Computed values

Q: What does RPA+ on HSE06's orbitals give for interstitial hydrogen (H_i) diffusion in C (diamond-cubic, singly positive)?
A: The migration barrier (in all three dimensions) is 0.18 eV.

Task: estimate the DFT-r2SCAN result for a neutral strontium vacancy (VSr) in alpha-Al2SrO4 (lattice site 2a (0.25 0.99 0.49), μ_Sr at the Sr-rich limit).
Answer: unrelaxed formation energy 11.55 eV and change of net moment 2 μB

Q: What does r2SCAN+rVV10 give for CaAt2 [P-3m1]?
A: The exfoliation energy is 11.6 meV/Å², the exfoliation energy is 69 meV/atom and the layer ionisation energy is 6.38 eV.

Q: What does DFT-HSE06 give for the germanium-aluminum pair (GeY–AlY) in C-type Y2O3?
A: The transition level above valence band (+2/+1) is 0.92 eV, the transition level below conduction band (+2/+1) is 4.73 eV, the transition level above valence band (+1/-1) is 3.59 eV and the transition level below conduction band (+1/-1) is 2.07 eV.

Task: estimate the DFT-r2SCAN result for a (0 1 0)-oriented surface of monoclinic Cu2SiS3 [Cc] (outermost layer S, subsurface CuSiS, from the bulk band edges).
Answer: ionization potential 5.35 eV

Task: estimate the r2SCAN with HSE06 band edges result for a chlorine atom occupying a selenium lattice site (ClSe) in SnPtSe [Pca21] (growth conditions most conducive to defect formation) (remark: further charges may be stable).
Answer: formation energy with Fermi level at valence band top (charge +1) 0.16 eV and formation energy with Fermi level at valence band top (charge 0) 0.80 eV

Q: What does r2SCAN with HSE06 band edges give for the hydrogen interstitial (H_i) in Tm3B5O12 [Pmna] (growth conditions most conducive to defect formation)?
A: The formation energy with Fermi level at valence band top (charge +1) is -2.42 eV and the formation energy with Fermi level at valence band top (charge -1) is 7.65 eV.

Task: estimate the r2SCAN with HSE06 band edges result for a lithium vacancy (VLi) in BeLiN [P21/c] (remark: further charges may be stable).
Answer: unpaired electrons (charge 0) 1 and unpaired electrons (charge -1) 0.00